Simulation summary

Task: estimate the r²SCAN+rVV10 result for the reaction Si-H* + GeH4 → Si-GeH3* + H2 on H-terminated Si$_{0.5}$Ge$_{0.5}$(100)-(2×1) (one H per dimer atom) (1.22 nm² supercell) (remark: this method missed its lab check on barriers; one random arrangement of the alloy; other bonds change too).
Answer: activation barrier from the adsorbed state 2.31 eV and TS energy relative to separated reactants 2.10 eV

Q: What does PBEsol on HSE06 geometries give for F$_{\mathrm{O}}$ in monoclinic zirconia in P2$_1$/c (charge 0, spin 1/2, on the O site with 3 Zr at a mean 2.09 Å, about C1 symmetry, nucleus: F with 3 Zr at 2.19 to 2.28 Å and 1 O at 2.49 Å, part of the defect, 2.22 Å from the atom with the most spin)?
A: The ∫(ρ↑ − ρ↓) dV over the atom's Voronoi cell is 0.009 electrons.

Q: What does ωB97X-D3(BJ) give for the gas-phase ligand exchange SiF4 + AlH(CH3)2 → SiHF3 + Al(CH3)2F?
A: The length of the reacting Si–F bond in the first reactant is 1.57 Å, the Mayer bond order in reactant 1 of the Si–F bond involved in the reaction is 1.20, the q(Si) (Hirshfeld, reactant 1) is 0.69 e, the Al–H bond length (reacting bond, second reactant) is 1.59 Å, the Al-H Mayer BO (reacting bond, reactant 2) is 0.94 and the aluminum partial charge in reactant 2 (Hirshfeld scheme) is 0.55 e.

Task: estimate the DLPNO-CCSD(T)/CBS//B3LYP-D4 plus ωB97M-V/SMD solvation result for Si-Cl bond breaking on halogen-etched silicon with H2O as the attacking species (SiH(SiH$_3$)$_2$-Cl cluster, aq.) (extra explicit H2O: 3, medium: pure water, mechanism: associative) (remark: this method missed its lab check; rough, as its top isn't a saddle).
Answer: Gibbs free energy barrier at 25 °C (largest rise from the reactants or any preceding minimum) 36.4 kJ mol⁻¹ and log10 of the pseudo-first-order Eyring rate constant per bond in s⁻¹ at 25 °C in pure water 6.4

Task: estimate the r²SCAN with HSE06 band edges result for Re$_{\mathrm{Si}}$ in zinc blende silicon carbide (remark: spin-orbit coupling matters here, and is left out; less sure for a partly filled d or f shell; a charge may not be stable; an unsure finite-size correction).
Answer: trap level E$_t$ − E$_v$ (3+/2+) 0.05 eV and trap depth E$_c$ − E$_t$ (3+/2+) 2.17 eV

Q: What does r²SCAN+rVV10 give for the reaction CF3COOH → O2CCF3* + H* on bare Cu(111) (0.88 nm² cell)?
A: The O–H separation at the saddle point for the bond that breaks is 1.45 Å, the TS imaginary frequency (lower bound) is 1057 cm-1 and the ZPE(TS) − ZPE(separated reactants) is -0.22 eV.

Q: What does PBE0-D3(BJ)/SMD//B3LYP-D4 with no outer waters give for the reaction [Ga(H$_2$O)$_6$]³⁺ + Br⁻ ⇌ [GaBr(H$_2$O)$_5$]²⁺ + H$_2$O in aqueous solution (remark: the same calculation in ωB97M-V/SMD missed its lab check; the method's mean absolute error on like measurements is 8.8 log units)?
A: The decadic logarithm of the complexation constant at 25 °C is 9.1.

Q: What does optB88-vdW on rev-vdW-DF2 geometries give for an ordered monolayer of the amine C18H39N (R-NH2 → RNH2*, R = octadecyl) on bare Co(0001) (4.76 molecules per nm², 1 per cell) (remark: this kind of calculation missed its lab check; such changes were mostly too negative; noisy by about 0.05 eV)?
A: The coating-induced work function change is -2.95 eV.

Task: estimate the r²SCAN+rVV10 result for C2H2 adsorbed on Si(100)-(2×1), with one OH and one H on each dimer, and every OH on the same side of the row (coverage 0.85 per nm², intact) (remark: not checked against measurements; at best metastable, as a reacted form is lower in r2SCAN+rVV10).
Answer: adsorption energy (negative if bound) -0.35 eV

Task: estimate the harmonic transition-state theory on rev-vdW-DF2 result for the reaction Ru(C6H6)(chd)* → Ru(chd)* + C6H6* on Ru(0001) precovered with 1.3 chd per nm² (1.59 nm² cell, chd: 1,3-cyclohexadiene) (remark: this method missed its lab check on clean surfaces' barriers; the search may have missed a lower arrangement of the layer; the path may rise further; any barrier to entering the layer is left out; only an estimate, as no saddle converged; may be too fast, as any rise to the separated fragments isn't counted).
Answer: common logarithm of the reaction probability per surface collision from the gas phase at 300 °C, layer blocking not included -1.7

Task: estimate the rev-vdW-DF2 result for the reaction CNH$_2$* → NH$_2$* + C* on Al-terminated θ-CuAl$_2$(001).
Answer: C-N separation at the saddle point for the dissociating bond 2.22 Å, imaginary frequency of the transition state (magnitude, rigid slab) 256 cm-1, Bader charge on the adsorbate in the transition state (net) -2.50 e and ZPE correction to the forward barrier -0.10 eV

Task: estimate the DD-PBE0 on HSE06 geometries result for Ga$_{\mathrm{Si}}$–N$_{\mathrm{O}}$ in alpha-quartz silica (charge -1, spin 1/2, about C1 symmetry, nucleus: Si with 3 O at 1.62 to 1.63 Å and 1 N at 1.69 Å, 1.69 Å from the atom with the most spin).
Answer: ∫(ρ↑ − ρ↓) dV over the atom's Voronoi cell 0.018 electrons

Q: What does ωB97M-V//ωB97X-D3(BJ) give for gaseous CoS (name: cobalt monosulfide)?
A: The multiplicity of the most stable spin state is 4.

Task: estimate the PBEsol result for tetragonal P42/nmc ZrO$_2$ with Gd and Nb substituting 12.5% and 12.5% of the cations, respectively (σ = 0, single SQS configuration, Zr$_{24}$Gd$_4$Nb$_4$O$_{64}$) (remark: not checked against measurements).
Answer: pseudocubic lattice parameter, shortest axis 5.109 Å, median of the three pseudocubic lattice parameters 5.125 Å and length of the longest pseudocubic cell edge 5.188 Å

Q: What does rev-vdW-DF2 give for CO on the Si-terminated (10$\bar{1}$2) surface of NbSi$_2$ (remark: this method missed its lab check on binding energies)?
A: The Gibbs adsorption energy within the harmonic approximation at 200 °C and 10 Pa is -0.27 eV, the Gibbs adsorption energy within the harmonic approximation at 300 °C and 10 Pa is -0.05 eV and the Gibbs adsorption energy within the harmonic approximation at 400 °C and 10 Pa is 0.18 eV.

Task: estimate the HSE06 result for wurtzite Al$_{0.75}$Sc$_{0.25}$N doped with Zn on 6.25% of cation sites and charge-compensated by vacancies on 2.08% of the N sites (σ = 0, single SQS configuration, Al$_{33}$Sc$_{12}$Zn$_3$N$_{47}$) (remark: the same calculation in r2SCAN+rVV10 missed its lab check).
Answer: piezoelectric coupling coefficient k$_t$^2 14.5 %

Task: estimate the r²SCAN+rVV10 with PBEsol's Born charges and ε∞ result for a (110) superlattice of rutile TiO2 and SiO2 (2 and 2 cation planes in turn, stress-free, space group Pmma, the ideal rutile cell's axes a ≤ b, single domain at 0 K and fixed strain) (remark: this method missed its lab check; functionals disagree on whether it's polar; undoped rutile TiO2 comes out much too soft).
Answer: mean out-of-plane relative permittivity over a field sweep of ±1 MV cm⁻¹ 23.4, induced polarization perpendicular to the layers at E = 1 MV/cm 1.98 μC/cm² and energy-storage density W at E = 1 MV/cm (E ⊥ layers) 0.98 J/cm³

Q: What does r²SCAN+rVV10 give for cubic rocksalt (B1) Al$_{0.75}$Sc$_{0.25}$N with 16.7% gadolinium substitution on the cation sublattice (σ = 0, single SQS configuration, Al$_{28}$Sc$_{12}$Gd$_8$N$_{48}$)?
A: The volume per cation is 20.89 Å^3.

Q: What does ωB97M-V//ωB97X-D3(BJ) give for the gas-phase ion-pair formation e⁻ + GeCl3(NEt2) → GeCl2(NEt2)⁺ + Cl⁻ + e⁻ (remark: not checked against measurements)?
A: The thermodynamic threshold energy at 0 K is 7.41 eV.

Task: estimate the harmonic transition-state theory on RPBE//rev-vdW-DF2 result for the reaction chain-C6* → CCCC* + C2* on Si-terminated MnP-type RhSi(011) (axes b < a < c) (chain-C6: a chain of bare carbon atoms).
Answer: 200 °C forward rate constant, log10(k/s⁻¹) -7.3, 300 °C forward rate constant, log10(k/s⁻¹) -3.7, 400 °C forward rate constant, log10(k/s⁻¹) -1.2 and log10 of the reverse rate coefficient in s⁻¹ per surface site at 300 °C, for unit coverages of the reacting species 1.3

Task: estimate the CCSD(T)//ωB97X-D3(BJ) result for SiF$_2$Br⁺ formation from gas-phase SiF$_2$BrI (e⁻ + SiF$_2$BrI → SiF$_2$Br⁺ + I + 2e⁻) (remark: not checked against measurements).
Answer: thermodynamic threshold energy at 0 K 11.57 eV

Q: What does ωB97M-V/SMD//B3LYP-D4 give for the second intermediate in the aqueous cleavage of the Si-N bond of Si(NH2)2F-NHSiH3 (a cluster model of silicon nitride) by water (helped by H2SO4) (3 further explicit waters, etchant at 1 mol/L, its parts already together, associative path; at this point: adduct)?
A: The WBI(Si–N_leaving) is 0.87, the IAO net charge q(Si) of the central atom is 1.84 e, the IAO atomic charge on the departing N atom is -1.17 e and the Wiberg bond index of the newly formed Si–O bond is 0.51.

Q: What does transition-state theory on optB88-vdW//r²SCAN+rVV10 give for the reaction O-H* + CoCp2 → O-Co(C5H5)* + CpH (CoCp2 = bis(cyclopentadienyl)cobalt) on O-terminated TiN(111) with 1 ML O on the sites of the next N layer and H on 1/3 of the O atoms (supercell area 0.93 nm², p$_{gas}$ = 10 Pa) (remark: r2SCAN+rVV10 missed its lab check on sticking probabilities; from a constrained structure, not a true saddle; with estimated vibrations)?
A: The log₁₀ of the net reaction rate per surface site (s⁻¹) at 150 °C, side reactions ignored is -0.5, the log₁₀ of the net reaction rate per surface site (s⁻¹) at 250 °C, side reactions ignored is -0.5, the log₁₀ of the net reaction rate per surface site (s⁻¹) at 350 °C, side reactions ignored is -0.4 and the log₁₀ of the net reaction rate per surface site (s⁻¹) at 450 °C, side reactions ignored is -0.4.

Q: What does r²SCAN give for an O atom (bonded to 2 Ga and 1 Zn; 3.51 Å from the defect) at interstitial H (charge -1; as a hydroxyl; nearest metals Ga at 2.4 Å, In at 2.7 Å, In at 2.8 Å, Ga at 3.1 Å and Zn at 3.4 Å) in amorphous 1:3:2 indium-gallium-zinc oxide (remark: not checked against measurements; a learned potential made the glass; metals trap two of the electrons, and in HSE06 such forms are almost never as stable as charge +1; without the cell's charged background, about 0.2 eV higher per unit of positive charge; with the core hole its sign may differ)?
A: The O 1s binding energy shift without final-state effects, relative to the O average in the defect-free film is 0.17 eV and the change in the atom's initial-state O 1s binding energy on introducing the defect is 0.12 eV.